DFT results

* hexagonal Hg₂NaO₂I (space group P6₂22, hexagonal): r2SCAN+rVV10 net magnetic moment 0.00 μB/atom
* rhombohedral CdNaBr₃ (space group R3̄, rhombohedral): r2SCAN+rVV10 net magnetic moment 0.00 μB/atom
* tetragonal AgSrSF (space group P4/nmm, tetragonal): r2SCAN+rVV10 net magnetic moment 0.00 μB/atom
* trigonal Ru₂Sr₂Ba₂O₉ (space group P321, trigonal): r²SCAN net magnetic moment 0.00 μB/atom
* monoclinic Be₃Cu₄B₃S₁₀ (space group C2, monoclinic): GGA-PBE net magnetic moment 0.00 μB/atom
* rhombohedral Mg₂NbO₆B (space group R3, rhombohedral): r2SCANh net magnetic moment 0.00 μB/atom
* TiNbTe2Se2 (space group P2/m): r2SCAN+rVV10 net magnetic moment 0.00 μB/atom
* α-Bi₂O₃ (space group P2₁/c, monoclinic): r²SCAN net magnetic moment 0.00 μB/atom